First-principles data

In$_5$PAs$_4$ [I$\bar{4}$m2] (+1.5% uniaxial strain along [110]) was studied in DFT-r2SCAN, where its calculated direct band gap equals 0.190 eV.
Within DFT (LDA), Ge$_3$SnS$_2$Te$_2$ [P4/mmm] (remark: doubtful: it includes the strain energy of another functional's geometry) is found to have an E$_{form}$ of -0.11 eV per atom.
Within vdW-DF-C09, CdMn$_3$Te$_4$ [P$\bar{3}$m1] (spins alternating (10-10) planes) is found to have a density of states within about 0.4 eV of the Fermi energy of 0.329 states/eV per atom and a largest single-site spin moment (m$_{max}$) of 4.265 Bohr magnetons.
Ti$_2$NbN$_3$ [C2/m] (-3% biaxial strain in the (001) plane, other dimensions held) was studied in DFT-PBEsol, where its density of states within about 0.4 eV of the Fermi energy equals 0.404 states/eV per atom, its energy relative to the unstrained structure equals 41.92 meV per atom and its mean biaxial stress (tension positive) equals -24.37 GPa.